Computed values

Calculations on monoclinic Mg(SO3F)2·4H2O (C2/m) with DFT-r2SCAN yield a r2SCAN-calculated ε_inf of 2.18.
With DFT-r2SCAN, we obtain for cubic CLu3Mg (Pm-3m) a bulk modulus K of 77 GPa.
Calculations on orthorhombic F4MnNa2 (Pbam) with DFT-r2SCAN (remark: the magnetic order is undecided) yield a largest local moment of 4.19 Bohr magnetons, a magnetisation μ0M of 0.00 T and a lowest energy among non-FM spin configurations, referenced to FM of 0.0 meV per magnetic atom.
Calculations on orthorhombic AgAuGd (Pnma) with DFT-r2SCAN yield a largest local moment of 7.10 Bohr magnetons, a magnetisation μ0M of 0.00 T, an unsigned degree of spin polarisation at EF of 0.0 % and a lowest energy among non-FM spin configurations, referenced to FM of -2 meV per magnetic atom.